First-principles data

We ran rev-vdW-DF2 on EtCp adsorbed on Ru(10-15) and found that its net atoms-in-molecules (AIM) charge of the adsorbate is -0.38 e, its work function change upon adsorption at one adsorbate per 1.35 nm² is -0.65 eV and its largest harmonic frequency of the adsorbed species is 3098 cm^-1.
We ran rev-vdW-DF2 on RhF on Si-precovered Rh(111) (15.9 Si/nm²) (A = 1.01 nm²) and found that its net atoms-in-molecules (AIM) charge of the adsorbate is -1.28 e, its adsorbate-induced work function change is 0.75 eV and its largest harmonic frequency of the adsorbed species is 558 cm^-1.